DFT results

## Co4HfZrSi4 (space group Cmmm, no. 65), shear strain of +2.25% between the [001] and [100] directions
DFT (PBEsol) results
density of states within about 0.2 eV of the Fermi level: 0.525 states/eV per atom
energy relative to the unstrained cell: 1.982 meV/atom
shear stress: 2.152 GPa

## PdGe (space group F-43m, no. 216)
PW91 results
density of states within about 0.2 eV of the Fermi level: 0.485 states/eV per atom
mean Fermi velocity: 8.774 10⁵ m/s

## GeSe (space group P63/mmc, no. 194)
DFT (PBE) results
density of states within about 0.2 eV of the Fermi level: 0.146 states/eV per atom

## orthorhombic NiGe (space group Pnma), at 6 GPa
PBEsol+SOC results
density of states within about 0.2 eV of the Fermi level: 0.274 states/eV per atom

## SrCu2O3 (space group Cmmm, no. 65), under biaxial strain of -3.6% in the (010) plane, other dimensions fixed
r2SCAN meta-GGA results
density of states within about 0.2 eV of the Fermi level: 0.303 states/eV per atom
mean in-plane stress, positive in tension: -10.38 GPa

## ScHf2Nb (space group Pmm2, no. 25)
DFT (PBE) results
density of states within about 0.2 eV of the Fermi level: 0.944 states/eV per atom
mean Fermi velocity: 2.882 10⁵ m/s

## SrNbO3 (space group Imma, no. 74)
DFT (PBEsol) results
density of states within about 0.2 eV of the Fermi level: 0.262 states/eV per atom
energy relative to the Pm-3m structure: -6.44 meV/atom

## AuInAl (space group F-43m, no. 216)
SCAN results
density of states within about 0.2 eV of the Fermi level: 0.276 states/eV per atom
mean Fermi velocity: 12.72 10⁵ m/s

## Co2SeS (space group P-6m2, no. 187)
DFT (PBE) results
density of states within about 0.2 eV of the Fermi level: 0.928 states/eV per atom
mean Fermi velocity: 2.627 10⁵ m/s

## MoReS3Se, two-dimensional (2D) nanosheet
DFT (PBE) results
density of states within about 0.2 eV of the Fermi level: 0.554 states/eV per atom

## 1T-TaSe2
rev-vdW-DF2 results
density of states within about 0.2 eV of the Fermi level: 0.528 states/eV per atom
mean Fermi velocity: 5.117 10⁵ m/s

## YCd3 (space group Fm-3m), at 3 GPa
r2SCAN meta-GGA results
density of states within about 0.2 eV of the Fermi level: 0.290 states/eV per atom
mean Fermi velocity: 9.191 10⁵ m/s

## CoPd2Ni (space group P4/mmm, no. 123), ε_biax = +3% in the (110) plane
DFT (PBE) results
density of states within about 0.2 eV of the Fermi level: 1.649 states/eV per atom
spin polarisation near the Fermi level: -80.45 %
largest spin moment on one atom: 2.009 μB
energy relative to the unstrained cell: 21.70 meV/atom
mean in-plane stress, positive in tension: 8.414 GPa

## TaMo (space group Cmmm, no. 65)
LAK results
density of states within about 0.2 eV of the Fermi level: 0.756 states/eV per atom
mean Fermi velocity: 6.165 10⁵ m/s

## rock-salt LaP (space group Fm-3m, no. 225), shear strain of +2.4% between the [110] and [001] directions
WC results
remark: doubtful
density of states within about 0.2 eV of the Fermi level: 0.115 states/eV per atom

## Ru2Ni (space group C2/m), -1% biaxial strain in the (001) plane
DFT (PBEsol) results
density of states within about 0.2 eV of the Fermi level: 1.173 states/eV per atom
energy relative to the unstrained cell: 4.033 meV/atom
mean in-plane stress, positive in tension: -5.116 GPa